r2SCAN+rVV10 predicts that the (11-20) surface of NaGe3SbTe5 in R3m has a specific surface energy of 0.46 J/m^2.
r2SCAN meta-GGA predicts that intermetallic Mg₂TaIr₃ in Cmmm has a mean atomic volume of 15.2 A^3/atom.
the study of a defect (r2SCAN, against HSE06's band edges) gives a Cuᵢ center in bixbyite In₂O₃ a formation energy of the defect with the Fermi level at mid-gap, under growth conditions that favour it of 1.33 eV and an energy to form the interstitial from its elemental reservoir at a mid-gap Fermi level of 1.33 eV.
G0W0@r2SCAN predicts that ilmenite-type LiAsO3 in R-3 (start: r²SCAN) has a smallest vertical quasi-particle gap at the G₀W₀ level with an r²SCAN reference of 7.13 eV and a direct QP gap minus fundamental QP gap (G_0W_0 from r2SCAN) of 0.25 eV.
r2SCAN meta-GGA gives InIrO₄ (indium iridium oxide) in P2₁/c a maximum magnetic moment on an individual atom of 0.58 μ_B, a magnetisation μ0M of 0.00 T, a magnitude of the spin polarisation of the Fermi-level density of states of 0.00 % and an E(lowest non-FM order) − E(FM) of -66 meV per magnetic atom.
r2SCAN meta-GGA gives CaMg15B144N16 in R3m an E_form of -0.44 eV atom⁻¹.
r2SCAN meta-GGA predicts that Ca5Ni17Ge8 in Amm2 has an rms Fermi velocity of 2.48 10⁵ m/s, an a-axis plasma frequency of 3.23 eV, an unscreened plasma frequency along b of 2.27 eV and a plasma frequency for light polarized along c of 1.50 eV.
HSE06 with spin-orbit coupling where it matters, over all directions predicts that Bi₁₂O₂₀Pb sillenite has an electron band mass of 2.58 m_e.
r2SCAN+U predicts that Ir₈La₁₆Ni₇O₄₈Sn in P1̄ has a G-modulus of 56 GPa and an E-modulus of 151 GPa.
RPBE predicts that MoRhP (molybdenum rhodium phosphide) in Pnma (compare: mixture) has a GGA-RPBE atomic volume of 13.95 A^3/atom and an energy of formation E_f at the RPBE level of -0.579 eV atom⁻¹.
r2SCAN+rVV10 gives La₃AlO₆ (lanthanum aluminum oxide) in Cmc2₁ a density ρ of 5.82 g/cm³, an energy above the convex hull of competing phases of 44 meV per atom and a cohesive energy of 7.03 eV atom⁻¹.
r2SCAN meta-GGA predicts that a (0001)-oriented surface of RuIr₂Si₂ (ruthenium iridium silicide) in P3̄m1 has an O adsorption energy (r2SCAN) of 0.22 eV, a ΔE_ads(CO) at the r²SCAN level of -2.03 eV and an atomic oxygen adsorption energy minus CO adsorption energy from the r²SCAN meta-GGA of 2.252 eV.